DFT results

4H-silicon carbide (P6_3mc, No. 186), germanium-boron pair (Ge_Si–B_Si), 4H polytype, charge 0, spin 1/2, on the hexagonal site of Si and the hexagonal site of Si, about C1 symmetry, nucleus: Si with 4 C at 1.86 to 1.89 Å, 1.86 Å from the atom with the most spin, the lower in isotropic coupling's size of 2 such; HSE06 (remark: the isotropic part lacks core polarization); ²⁹Si principal hyperfine coupling constant (smallest in magnitude): 25.0 MHz; ²⁹Si principal hyperfine coupling constant (intermediate in magnitude): 25.2 MHz; largest-magnitude principal component of A(²⁹Si): 26.9 MHz
silicon, platinum-gallium pair (Pt_Si–Ga_Si), charge 0, spin 1/2, about Cs symmetry, nucleus: Si with 3 Si at 2.34 to 2.36 Å and 1 Pt at 2.35 Å, 2.35 Å from the atom with the most spin; HSE06 (remark: the isotropic part lacks core polarization); ²⁹Si principal hyperfine coupling constant (smallest in magnitude): -57.1 MHz; ²⁹Si principal hyperfine coupling constant (intermediate in magnitude): -58.0 MHz; largest-magnitude principal component of A(²⁹Si): -135 MHz
zinc blende Si0.5Ge0.5 (F-43m, No. 216), substitutional silver on the silicon site (Ag_Si), an ordered alloy, charge +1, spin 1, about Cs symmetry, nucleus: Si with 4 Ge at 2.40 Å, 10.05 Å from the atom with the most spin, mean of 2 alike; HSE06 (remark: the isotropic part lacks core polarization); ²⁹Si principal hyperfine coupling constant (smallest in magnitude): -2.17 MHz; ²⁹Si principal hyperfine coupling constant (intermediate in magnitude): -2.30 MHz; largest-magnitude principal component of A(²⁹Si): -5.74 MHz